## Pt₅Cr in Amm2, no. 38, Mo_Cr, 1 in 6
DFT (PBEsol) results
electronic DOS in a window of about ±0.4 eV centered on the Fermi energy: 1.267 states/eV per atom
spin polarisation near the Fermi level: 7.03 %
total spin moment ms of the cell: 2.653 μB
maximum spin magnetic moment on a single atom: 2.579 μB

## (101̄0) PtTi₆Te₂ surface in P6̄2m, no. 189, 18.7 Å film
HISS results
computed energy band gap: 0.0 eV

## Al₃RuHf₂ in R3̄m, no. 166
PBEsol+DMFT results
largest lasting magnetic moment of any d shell in the paramagnetic regime: 0.096 μB
instantaneous d-shell moment (maximum over sites): 1.470 μB

## bismuth antimonate in I4₁/a, no. 88
DFT (PBEsol) results
enthalpy of formation: -1.3 eV per atom

## SnHgLi₂Te₄ in I4̄2m, no. 121
DD-RSH-CAM results
computed widest DOS gap near the Fermi level EF: 1.275 eV
computed HOMO-LUMO gap: 1.275 eV

## InRh₃Mg₂ in P4/mmm, no. 123, Sn_In, 1 in 4
r2SCAN+SOC results
electronic DOS in a window of about ±0.4 eV centered on the Fermi energy: 0.401 states/eV per atom

## TiPd2 in I4/mmm, Li substituting for Pd, 1 in 18
r2SCAN+rVV10+SOC results
energy of substitution: 0.5 eV

## SnAuPd₂ in P4/mmm, no. 123, Va_Au⁰, 32-atom cell
BEEF-vdW results
electronic DOS in a window of about ±0.4 eV centered on the Fermi energy: 0.483 states/eV per atom